Simulation summary

Within DFT (LDA), Ni2PbSc [Fm-3m, #225] is found to have an electronic density of states near the Fermi level (within about 0.2 eV) of 0.638 states/eV per atom and a Fermi-surface average of vF of 4.017 10⁵ m/s.
Ga3In3S3SeTe2 [P31m, #157] was studied in SevenNet-0+D3(BJ) (machine-learned potential), where its E_f equals -0.45 eV/atom.
Within r2SCAN+SOC, Al3Ba2Si [P-6m2, #187] is found to have an electronic density of states near the Fermi level (within about 0.2 eV) of 0.591 states/eV per atom.
Within DFT-r2SCAN, Ga2SSe2 [Imm2, #44] ((001) biaxial strain, ε = +1%) is found to have an atomic volume of 24.5 Å³ per atom.
Within rVV10, HfSeTe [C2/m, #12] is found to have an atomic volume of 28.8 Å³ per atom.
Ru2VZr [P4/mmm, #123] was studied in DFT-HSE06, where its electronic density of states near the Fermi level (within about 0.2 eV) equals 0.462 states/eV per atom, its spin polarisation of the electronic states near the Fermi level equals 65.78 % and its largest local magnetic moment (spin contribution) equals 1.759 μ_B.
Within DFT-HSE06, CoLaSb2 [P4/nmm, #129] is found to have an electronic density of states near the Fermi level (within about 0.2 eV) of 0.294 states/eV per atom, a spin polarisation of the electronic states near the Fermi level of -9.13 % and a largest local magnetic moment (spin contribution) of 2.013 μ_B.
CdMgS4Zn2 [Cm, #8] ((001) plane strained biaxially by +2.4%, remaining dimensions unchanged) was studied in DFT-r2SCAN, where its mean nearest-neighbour distance equals 2.408 angstrom, its minimum first-shell distance around Cd equals 2.553 angstrom and its largest Cd–ligand distance in the first coordination shell equals 2.575 angstrom.
Within HSE06+D3(BJ), HfS2Se2Te [P-1, #2] is found to have a calculated bandgap energy of 1.19 eV.
Within SevenNet-0 (machine-learned potential), Ca2MnO3 [Immm, #71] is found to have an atomic volume of 13.2 Å³ per atom.
Co3Si [P63/mmc, #194] ((10-10) biaxial strain, ε = +2%) was studied in DFT-PBEsol, where its lowest zone-centre optic mode frequency (negative when imaginary) equals 39.10 cm-1.
GeO8Sn2Zn2 [C2, #5] was studied in DFT-HSE06, where its calculated bandgap energy equals 3.49 eV.
Within DFT (LDA), MoTa4W [P4/mmm, #123] is found to have an atomic volume of 16.4 Å³ per atom.
AsCu2Mg2P3Y2 [Cm, #8] was studied in DFT-HSE06, where its mh* (harmonic average over directions) equals 0.285 m0 and its ΔH_mix relative to MgYCuP2 (P3m1) and MgYCuAs2 (P3m1) equals 8.073 meV atom⁻¹.
Within DFT-r2SCAN, Y4ZnGe3 [P4/mmm] is found to have an electronic density of states near the Fermi level (within about 0.2 eV) of 0.673 states/eV per atom.
Within SOGGA, In4P2AsSb [P3m1] (remark: without LO-TO splitting) is found to have a highest Γ-point phonon frequency of 314 cm-1.
CdF6ScTl [P312, #149] was studied in mBEEF, where its atomic volume equals 19.0 Å³ per atom.
Mo3NbTaW [Pm, #6] was studied in DFT-r2SCAN, where its electron-phonon coupling constant λ equals 0.236 and its electronic mean free path ℓ at room temperature equals 19.15 nm.
I2K3N4Na [Cm, #8] was studied in DFT-r2SCAN, where its E_f equals -0.74 eV/atom.
AlInK2O4 [P2/m, #10] was studied in MACE-MPA-0+D3(BJ) (machine-learned potential), where its E_f equals -2.15 eV/atom.
TiCoGe [P-6m2] was studied in r2SCAN+rVV10, where its atomic volume equals 13.5 Å³ per atom.
Within Stillinger-Weber (force field), Cd5SSe3Te [R3m, #160] (uniaxially strained by +2.4% along [11-20], zero transverse strain) is found to have an energy relative to the unstrained structure of 4.466 meV atom⁻¹ and a uniaxial stress σ (positive in tension) of 2.096 GPa.
As2MgSn [Pna21, #33] (same cell size and shape as MgGeAs2) was studied in DFT-r2SCAN (remark: without LO-TO splitting), where its highest Γ-point phonon frequency equals 345 cm-1.
CoNb5 [P2/m, #10] was studied in HSE12s (remark: doubtful: the cell isn't fully relaxed), where its calculated bandgap energy equals 0.00 eV.
SeSiZr [P4/nmm, #129] was studied in DFT-PBEsol, where its Voigt–Reuss–Hill shear modulus equals 71.54 GPa, its E_VRH equals 175.8 GPa, its C11 equals 231.1 GPa, its C12 equals 77.58 GPa, its C13 equals 81.39 GPa and its C33 equals 105.4 GPa.
HfPd2 [Fmmm, #69] was studied in DFT (LDA), where its electronic density of states near the Fermi level (within about 0.4 eV) equals 0.536 states/eV per atom.
TaTiCo4Al4 [Cmmm] was studied in DFT-HSE06, where its atomic volume equals 13.9 Å³ per atom.
Ni5Pd [R32, #155] was studied in DFT-HSE06, where its calculated bandgap energy equals 0.00 eV.
Within DFT-r2SCAN, Ca2MgN2 [C2/m, #12] ((001) biaxial strain, ε = +0.5%) is found to have a lowest zone-centre optic mode frequency (negative when imaginary) of 146.4 cm-1.
Within DFT-PBEsol, Au2AgIn [P4/mmm] is found to have a lowest zone-centre optic mode frequency (negative when imaginary) of 41.99 cm-1, a phonon-limited in-plane resistivity ρab at room temperature of 9.236 μΩ-cm, a ρph(300 K) along c of 10.05 μΩ-cm and an electronic mean free path ℓ at room temperature of 10.52 nm.
Within r2SCAN+SOC, AlGe2LaPt [I4mm, #107] is found to have an E_f of -0.85 eV/atom.
Within HISS+SOC, I3Te [Cm, #8] is found to have a calculated bandgap energy of 1.73 eV.